Compound, Symmetry, Case, Functional, Remark, Result
zinc-blende Si₀.₅Ge₀.₅, -, "S replacing Si (S_Si), an ordered alloy, charge +1, spin 1/2, about Td symmetry, nucleus: Si with 4 Ge at 2.40 to 2.41 Å, 5.97 Å from the atom with the most spin, mean of 12 alike", HSE06 hybrid DFT, -, net spin on the atom (in its Voronoi cell) 0.008 electrons; net s spin on the atom (in its PAW sphere) 0.001 electrons; net p spin on the atom (in its PAW sphere) 0.002 electrons
hafnon (hafnium(IV) silicate), -, "defect pair of P replacing Si and Y replacing Hf (P_Si–Y_Hf), charge +1, spin 1/2, about Cs symmetry, nucleus: Y with 8 O at 2.19 to 2.48 Å, part of the defect, 2.48 Å from the atom with the most spin", r2SCAN on HSE06 geometries, -, net spin on the atom (in its Voronoi cell) -0.004 electrons
diamond cubic Si, Fd-3m, "Pt on Si's site next to Te on Si's site, charge +1, spin 1/2, about Cs symmetry, nucleus: Si with 4 Si at 2.35 to 2.36 Å, 5.88 Å from the atom with the most spin, mean of 2 alike", DD-PBE0 on HSE06 geometries, -, net spin on the atom (in its Voronoi cell) 0.031 electrons
ferroelectric orthorhombic hafnium(IV) oxide, -, "defect pair of La replacing Hf and Ta replacing Hf (La_Hf–Ta_Hf), charge +1, spin 1/2, about C1 symmetry, nucleus: La with 8 O at 2.29 to 2.91 Å, part of the defect, 2.31 Å from the atom with the most spin", PBEsol on HSE06 geometries, "a lower, rearranged state exists; the electron may be partly the host's own", net spin on the atom (in its Voronoi cell) 0.035 electrons
rutile tin(IV) oxide, -, "defect pair of Al replacing Sn and Sb replacing Sn (Al_Sn–Sb_Sn), charge +1, spin 1/2, about C1 symmetry, nucleus: Sn with 6 O at 2.06 to 2.09 Å, 3.67 Å from the atom with the most spin", r2SCAN on HSE06 geometries, -, net spin on the atom (in its Voronoi cell) -0.001 electrons
wurtzite AlN, P63mc, "Zr on Al's site next to a vacancy of Al, charge -1, spin 1/2, about C1 symmetry, nucleus: Al with 4 N at 1.87 to 1.90 Å, 1.87 Å from the atom with the most spin", PBEsol on HSE06 geometries, -, net spin on the atom (in its Voronoi cell) 0.001 electrons
4H-carborundum, P6₃mc, "defect pair of Be replacing Si and vanadium replacing Si, 4H polytype, charge -2, spin 1/2, on the hexagonal site of Si and the quasi-cubic site of Si, about Cs symmetry, nucleus: V with 4 C at 1.85 to 2.09 Å, part of the defect and with the most spin", DD-PBE0 on HSE06 geometries, -, net spin on the atom (in its Voronoi cell) 1.006 electrons
monoclinic zirconium(IV) oxide, -, "defect pair of Ta replacing Zr and Y replacing Zr (Ta_Zr–Y_Zr), charge -1, spin 1/2, about C1 symmetry, nucleus: Ta with 7 O at 2.01 to 2.24 Å, part of the defect and with the most spin", HSE06 hybrid DFT, -, net spin on the atom (in its Voronoi cell) 0.651 electrons; net s spin on the atom (in its PAW sphere) 0.077 electrons; net p spin on the atom (in its PAW sphere) 0.001 electrons; net d spin on the atom (in its PAW sphere) 0.646 electrons; net f spin on the atom (in its PAW sphere) 0.001 electrons
diamond-cubic germanium, -, "defect pair of Bi at a substitutional site and the vacancy (Bi_Ge–V_Ge), at the measured lattice, charge 0, spin 1/2, about Cs symmetry, nucleus: Ge with 3 Ge at 2.44 to 2.45 Å and 1 Bi at 2.76 Å, 4.58 Å from the atom with the most spin, mean of 2 alike", PBEsol on HSE06 geometries, probably depends on the cell's size; sensitive to the k-mesh, net spin on the atom (in its Voronoi cell) 0.025 electrons
cubic yttrium sesquioxide, Ia3̄, "defect pair of N replacing O and the H interstitial (N_O–Hᵢ), charge +1, spin 1/2, about C1 symmetry, nucleus: Y with 5 O at 2.19 to 2.34 Å, 1 N at 2.40 Å and 1 H at 2.66 Å, 2.4 Å from the atom with the most spin", PBEsol on HSE06 geometries, this charge is never the stable one, net spin on the atom (in its Voronoi cell) -0.001 electrons
β-trisilicon tetranitride, -, "vanadium replacing Si, charge 0, spin 1/2, about Cs symmetry, nucleus: Si with 4 N at 1.71 to 1.74 Å, 2.96 Å from the atom with the most spin, mean of 2 alike", HSE06 hybrid DFT, -, net spin on the atom (in its Voronoi cell) 0.005 electrons; net s spin on the atom (in its PAW sphere) 0.002 electrons; net p spin on the atom (in its PAW sphere) 0.004 electrons
low quartz (silicon(IV) oxide), -, "defect pair of Sn replacing Si and the Na interstitial (Sn_Si–Naᵢ), charge 0, spin 1/2, about C1 symmetry, nucleus: Sn with 4 O at 1.99 to 2.05 Å, part of the defect and with the most spin", DD-PBE0 on HSE06 geometries, -, net spin on the atom (in its Voronoi cell) 0.519 electrons
C, Fd-3m, "Co on C's site, charge 0, spin 1/2, about C2v symmetry, nucleus: Co with 4 C at 1.73 to 1.75 Å, part of the defect and with the most spin", DD-PBE0 on HSE06 geometries, -, net spin on the atom (in its Voronoi cell) 0.533 electrons
wurtzite GaN, P63mc, "interstitial Ir, charge 0, spin 1/2, about Cs symmetry, nucleus: Ir with 3 N at 1.99 to 2.44 Å and 5 Ga at 2.21 to 2.58 Å, part of the defect and with the most spin", PBEsol on HSE06 geometries, -, net spin on the atom (in its Voronoi cell) 0.434 electrons
alpha-aluminum(III) oxide, -, "defect pair of C replacing O and Si replacing Al (C_O–Si_Al), charge +2, spin 1/2, about C1 symmetry, nucleus: O with 1 Si at 1.78 Å and 3 Al at 1.86 to 2.13 Å, 2.63 Å from the atom with the most spin", r2SCAN on HSE06 geometries, -, net spin on the atom (in its Voronoi cell) 0.027 electrons
ZB gallium monoarsenide, -, "Ir replacing Ga (Ir_Ga), charge 0, spin 1, about Cs symmetry, nucleus: Ir with 4 As at 2.38 to 2.41 Å, part of the defect and with the most spin", r2SCAN on HSE06 geometries, the ground state is unsure, net spin on the atom (in its Voronoi cell) 0.885 electrons
zinc-blende gallium monophosphide, F4̄3m, "defect pair of Mg replacing Ga and a P vacancy (Mg_Ga–V_P), charge -3, spin 1/2, about Cs symmetry, nucleus: P with 4 Ga at 2.36 to 2.38 Å, 6.27 Å from the atom with the most spin, mean of 2 alike", HSE06 hybrid DFT, -, net spin on the atom (in its Voronoi cell) 0.018 electrons; net s spin on the atom (in its PAW sphere) 0.002 electrons; net p spin on the atom (in its PAW sphere) 0.010 electrons
tetragonal strontium titanium trioxide, -, "Hg replacing Ti (Hg_Ti), charge -1, spin 1/2, about C1 symmetry, nucleus: Hg with 6 O at 2.09 to 2.26 Å, part of the defect and with the most spin", PBEsol on HSE06 geometries, this charge is never the stable one; some of the distortion may be the host's own, net spin on the atom (in its Voronoi cell) 0.243 electrons
ordered Hf₀.₅Zr₀.₅O₂, Pc, "defect pair of Ga replacing Hf and W replacing Hf (Ga_Hf–W_Hf), polar orthorhombic phase, Hf and Zr in alternate (001) planes, charge -2, spin 3/2, about C1 symmetry, nucleus: W with 6 O at 2.05 to 2.20 Å, part of the defect and with the most spin", r2SCAN on HSE06 geometries, -, net spin on the atom (in its Voronoi cell) 2.140 electrons
hexagonal lanthanum sesquioxide, P3̄m1, "defect pair of Al replacing La and an O vacancy (Al_La–V_O), charge -2, spin 1, on the O site with 4 La at a mean 2.39 Å, about C1 symmetry, nucleus: La with 6 O at 2.38 to 2.85 Å, 3.92 Å from the atom with the most spin", DD-PBE0 on HSE06 geometries, the ground state is unsure; probably depends on the cell's size, net spin on the atom (in its Voronoi cell) 0.172 electrons
zinc-blende indium monophosphide, F4̄3m, "defect pair of antisite P on the In sublattice and an In vacancy (P_In–V_In), charge 0, spin 1/2, about Cs symmetry, nucleus: In with 4 P at 2.55 to 2.57 Å, 2.55 Å from the atom with the most spin", r2SCAN on HSE06 geometries, "a lower, rearranged state exists", net spin on the atom (in its Voronoi cell) 0.000 electrons